Simulation summary

LiAg2Cd in Fm-3m, neutral Ag-on-Cd antisite, 32-atom cell / LDA / density of electronic states g(E) within roughly 0.4 eV on either side of the Fermi level 0.310 states/eV per atom
rhombohedral Pb3SSe4Sn2 in R3m, (11-20)-oriented surface, 8.5 Å film / r2SCAN / conduction band minimum below the vacuum level 3.4 eV
Cu3TaSe2S2 in Cmm2 / PBE / formation enthalpy -0.6 eV per atom
monoclinic O3PbS in P21/m, (010)-oriented surface, 10.6 Å film / PBEsol / conduction band minimum below the vacuum level 3.1 eV
TaNbS2Te2 in P-6m2, Br substituting for Te, 12.5% Br / r2SCAN+D3(BJ)-ATM / density of electronic states g(E) within roughly 0.4 eV on either side of the Fermi level 0.597 states/eV per atom
monoclinic C3N2Nb4 in C2/m / PET-OMat-S (machine-learned potential) / formation enthalpy -0.4 eV per atom
In2SSe, sheet / PBE / lattice parameter a 3.988 angstrom / thickness t measured between outermost atomic centres 5.274 angstrom
monoclinic Hf3SSe7Zr in Cm, sheet, 1 layer / PBE+D3(BJ) / me* 0.31 m_e